Calculated properties

r²SCAN run on non-crystalline In-Zn oxide of metal composition In:Zn = 2:1, O atom (bonded to 3 In; 3.99 Å from the defect) at an O vacancy holding one H (charge -1; as H on metal; the missing O was bonded to 3 In; nearest metals In at 1.8 Å, In at 2.0 Å, In at 3.0 Å, In at 3.5 Å and Zn at 3.5 Å) (remark: such values missed their lab check; a learned potential made the glass; it may ionize in a larger cell; metals trap two of the electrons, and in HSE06 such forms are almost never as stable as charge +1; includes a lasting rearrangement of the glass) finished: quadrupole coupling C_Q of ¹⁷O = 5.54 MHz, field-gradient asymmetry η = 0.47
HSE06 run on wurtzite ZnO [P63mc], N on O's site next to interstitial Li, charge +1, spin 1/2, about Cs symmetry, nucleus: Zn with 3 O at 1.91 to 2.08 Å, 1 N at 1.96 Å and 1 Li at 2.38 Å, 1.96 Å from the atom with the most spin, mean of 2 alike (remark: the isotropic part lacks core polarization) finished: isotropic ⁶⁷Zn hyperfine coupling a = -22.4 MHz, axial ⁶⁷Zn hyperfine coupling b (A∥ = a + 2b) = -1.68 MHz
r2SCAN on HSE06 geometries run on baddeleyite (ZrO2), niobium substituting for zirconium adjacent to a vacant oxygen site, charge -1, spin 1, on the O site with 4 Zr at a mean 2.21 Å, about C1 symmetry, nucleus: O with 3 Zr at 2.17 to 2.19 Å and 1 Nb at 2.24 Å, 2.24 Å from the atom with the most spin (remark: in a test radical the isotropic part was over 25% off the all-electron value) finished: isotropic ¹⁷O hyperfine coupling a = -1.84 MHz, axial ¹⁷O hyperfine coupling b (A∥ = a + 2b) = 1.80 MHz
r²SCAN run on amorphous In-Ga-Zn oxide (In:Ga:Zn = 2:1:3), O atom (bonded to 1 In and 2 Ga; 2.56 Å from the defect) at interstitial H (charge -1; as a hydroxyl; nearest metals Zn at 2.5 Å, Zn at 2.6 Å, In at 2.8 Å, Ga at 3.0 Å and In at 3.2 Å) (remark: such values missed their lab check; a learned potential made the glass; it may ionize in a larger cell; metals trap two of the electrons, and in HSE06 such forms are almost never as stable as charge +1; includes a lasting rearrangement of the glass) finished: quadrupole coupling C_Q of ¹⁷O = 4.92 MHz, field-gradient asymmetry η = 0.47
HISS + one-dimensional multiphonon theory with HSE06 coupling run on cubic Y2O3 [Ia-3], antimony substituting for yttrium, on the Y site with 6 O neighbours at a mean 2.28 Å, net spin 1 μB at charge +1 and 0 μB at charge 0 (remark: one charge is never the lowest (negative U); the host also self-traps holes; depends on where the coupling is taken; such values missed their lab check badly, and real capture can be far faster) finished: direct multiphonon capture cross-section at 300 K (hole capture at charge 0) = 4.8e-21 cm²
LAK ΔSCF on r2SCAN geometries run on non-crystalline Ga-Zn oxide of metal composition Ga:Zn = 1:1, O atom (neighbours Ga at 1.84 Å (which has 4 O), Zn at 1.93 Å (4 O), Zn at 2.12 Å (4 O), Zn at 2.20 Å (4 O)), defect-free, quenched sample 8 (remark: not checked against measurements; a learned potential made the glass) finished: core-level O 1s binding-energy shift (relative to its element's mean in the defect-free film) = 0.30 eV
r²SCAN run on fcc Ir Σ7(321)[-111] symmetric tilt GB with Mg solute, 1.21 solute atoms per nm² (remark: this method missed its lab check) finished: segregation energy from its most stable site in bulk Ir (negative if bound) (most stable site) = -0.17 eV
harmonic transition-state theory on rev-vdW-DF2 run on HCOOH* dissociation to CHOH* + O* on N(CH3)2/Mo(321) with 3.6 N(CH3)2 species/nm², 1.11 nm² cell (remark: this method missed its lab check on clean surfaces' barriers) finished: log10 of the forward rate constant in s⁻¹ (200 °C) = 8.4, log10 of the forward rate constant in s⁻¹ (300 °C) = 9.2, log10 of the forward rate constant in s⁻¹ (400 °C) = 9.8
r2SCAN+rVV10 run on a regular Si-Si bond near the interface of SiO2 on relaxed Si0.25Ge0.75(001), 0.7 Å into the Si0.25Ge0.75 from interface 2, total charge 0, reaction: Si-Si + HF → Si-F + H-Si (remark: one path at one site in one model; an end point may not be fully relaxed; not checked against measurements) finished: energy of the initial state relative to the neutral site alone and HF in the gas = -0.29 eV, energy of the transition state relative to the neutral site alone and HF in the gas = 1.34 eV, energy of the final state relative to the neutral site alone and HF in the gas = -0.41 eV
r2SCAN+rVV10//rev-vdW-DF2 run on reaction 5 TiI4(g) + 29/3 SiH3CH3(g) → Ti5Si3(s) + 20/3 SiI3CH3(g) + 13 H2(g) + 3 CH4(g) (remark: this method missed its lab check, putting depositions too far uphill) finished: electronic reaction energy = 0.60 eV, reaction free energy with each gas at 1 bar (200 °C) = -2.91 eV, reaction free energy with each gas at 1 bar (300 °C) = -3.58 eV, reaction free energy with each gas at 1 bar (400 °C) = -4.28 eV
optB88-vdW//rev-vdW-DF2 run on the reaction Ni(CH2CHCH2)2* → Ni(CH2CHCH2)* + CH2CHCH2* on Ni/Si-terminated NiSi(010) (axes b < a < c) (remark: the same calculation in rev-vdW-DF2 missed its lab check) finished: activation barrier from the adsorbed reactant = 0.32 eV, energy of the transition state relative to the gas-phase reactant = -3.04 eV
ωB97M-V//ωB97X-D3(BJ) run on gaseous W(CO)3(thf), name: tricarbonyl(tetrahydrofuran)tungsten (remark: not checked against measurements) finished: adiabatic ionization energy = 6.57 eV